DFT results

According to DFT-HSE06, HfSn2S4 (space group Pnma) (carriers: electrons) has a HSE06 electron effective mass along the lightest direction of 0.23 m0, a maximum eigenvalue of the electron effective mass tensor at the HSE06 level of 10.27 m0, an assured HSE06 electron DOS effective mass of 2.36 m0, an electron Fermi-surface complexity factor calculated with the HSE06 hybrid functional of 6.7, an assured Nv*K* for electrons (HSE06) of 6.7 and a min[E_CB2(k) − E_CB1(k)] for k near the CBM (HSE06) of 0.00 eV.